monolayer MoS2, after replacing 5.7 S per nm² by O (1.40 nm² cell) was studied in r²SCAN+rVV10 (remark: from a provisional projection), where its arithmetic mean of the O-Mo ICOHP over added O atoms bonded to 3 Mo equals -3.62 eV and its avg. O-Mo bond order from ICOBI, added O on 3 Mo equals 0.55.